Simulation summary

formula & space group & method & ρλ along the worst axis [×10⁻¹⁶ Ω m²] \\
\hline
Sr2NiPt3Al4 & P-4m2 & DFT-r2SCAN & 29.0 \\